First-principles data

ordered Al0.25In0.75P0.75Sb0.25 in Pm, [100] axis strained uniaxially by +2.4% by PET-MAD-S 1.6 (machine-learned potential) → min. optical phonon freq. at Γ (imag. as negative) 49.67 1/cm
La4S2TeSeH4 in C2/m, ε_biax = +0.8% in the (001) plane by r2SCAN meta-GGA → min. optical phonon freq. at Γ (imag. as negative) 80.93 1/cm, mean electronic dielectric constant ε∞ 7.279, isotropically averaged refractive index n(λ → ∞) 2.698
TiMgCu2S2Se2 in Fmm2 by HSE06 hybrid DFT → min. optical phonon freq. at Γ (imag. as negative) 57.57 1/cm
Ga2SbS4 in I4/m by GAM → min. optical phonon freq. at Γ (imag. as negative) -36.64 1/cm